We ran G0W0@r2SCAN (with r2SCAN's spin-orbit coupling added) on ScMg2SbO6 in R3, rhombohedral and found that its calculated G0W0+SOC direct band gap is 6.24 eV and its calculated offset of the smallest direct gap above the band gap in G0W0 with SOC is 0.05 eV.

We ran G0W0@r2SCAN (with r2SCAN's spin-orbit coupling added) on HgBa2TeO6 in R-3, rhombohedral and found that its calculated G0W0+SOC direct band gap is 1.95 eV and its calculated offset of the smallest direct gap above the band gap in G0W0 with SOC is 0.00 eV.

We ran G0W0@r2SCAN (with r2SCAN's spin-orbit coupling added) on SnHgAg2Se2S2 in C2, monoclinic and found that its calculated G0W0+SOC direct band gap is 0.64 eV and its calculated offset of the smallest direct gap above the band gap in G0W0 with SOC is 0.00 eV.

When ordered InAs0.25P0.75 in Amm2, orthorhombic is calculated with G0W0@r2SCAN (with r2SCAN's spin-orbit coupling added), the calculated G0W0+SOC direct band gap is 1.07 eV and the calculated offset of the smallest direct gap above the band gap in G0W0 with SOC is 0.00 eV.

We ran G0W0@r2SCAN (with r2SCAN's spin-orbit coupling added) on hexagonal La2O3 and found that its calculated G0W0+SOC direct band gap is 5.89 eV and its calculated offset of the smallest direct gap above the band gap in G0W0 with SOC is 0.15 eV.

We ran G0W0@r2SCAN on POClF2 in Pnma, orthorhombic and found that its calculated G0W0+SOC direct band gap is 10.18 eV and its calculated offset of the smallest direct gap above the band gap in G0W0 with SOC is 0.00 eV.

We ran G0W0@r2SCAN (with r2SCAN's spin-orbit coupling added) on RuAsSe in P21/c and found that its calculated G0W0+SOC direct band gap is 1.28 eV and its calculated offset of the smallest direct gap above the band gap in G0W0 with SOC is 0.31 eV.

We ran G0W0@r2SCAN (with r2SCAN's spin-orbit coupling added) on LaAsP4 in P21/m and found that its calculated G0W0+SOC direct band gap is 1.50 eV and its calculated offset of the smallest direct gap above the band gap in G0W0 with SOC is 0.84 eV.

When ordered Mg0.5Hg0.5SiAs2 in I-4, tetragonal is calculated with G0W0@r2SCAN (with r2SCAN's spin-orbit coupling added), the calculated G0W0+SOC direct band gap is 1.60 eV and the calculated offset of the smallest direct gap above the band gap in G0W0 with SOC is 0.00 eV.

When C4H2ON3ClF6 in P21/c is calculated with G0W0@r2SCAN, the calculated G0W0+SOC direct band gap is 8.17 eV and the calculated offset of the smallest direct gap above the band gap in G0W0 with SOC is 0.04 eV.

When Ga2CaGeN4 in I-42m, tetragonal is calculated with G0W0@r2SCAN (with r2SCAN's spin-orbit coupling added), the calculated G0W0+SOC direct band gap is 3.10 eV and the calculated offset of the smallest direct gap above the band gap in G0W0 with SOC is 0.10 eV.

We ran G0W0@r2SCAN on B1 LiCl and found that its calculated G0W0+SOC direct band gap is 9.55 eV and its calculated offset of the smallest direct gap above the band gap in G0W0 with SOC is 0.00 eV.

When InPS4 in I-4, tetragonal is calculated with G0W0@r2SCAN (with r2SCAN's spin-orbit coupling added), the calculated G0W0+SOC direct band gap is 4.13 eV and the calculated offset of the smallest direct gap above the band gap in G0W0 with SOC is 0.17 eV.

We ran G0W0@r2SCAN on K2NaAlF6 in Fm-3m and found that its calculated G0W0+SOC direct band gap is 12.38 eV and its calculated offset of the smallest direct gap above the band gap in G0W0 with SOC is 0.00 eV.

When ordered ZnGeAs0.5P1.5 in C2, monoclinic is calculated with G0W0@r2SCAN (with r2SCAN's spin-orbit coupling added), the calculated G0W0+SOC direct band gap is 1.95 eV and the calculated offset of the smallest direct gap above the band gap in G0W0 with SOC is 0.09 eV.

When ordered Cd0.5Zn0.5Te0.5Se0.5 in R3m, rhombohedral is calculated with G0W0@r2SCAN (with r2SCAN's spin-orbit coupling added), the calculated G0W0+SOC direct band gap is 1.68 eV and the calculated offset of the smallest direct gap above the band gap in G0W0 with SOC is 0.00 eV.